c-BN, (C_B–S_N) defect complex, charge +1, spin 1/2, about C3v symmetry, nucleus: B with 3 N at 1.53 to 1.54 Å and 1 S at 1.77 Å, 3.08 Å from the atom with the most spin, mean of 3 alike by r2SCAN on HSE06 geometries => boron-11 quadrupole coupling constant (QCC) 0.64 MHz, Voronoi atomic spin population ρ 0.004 electrons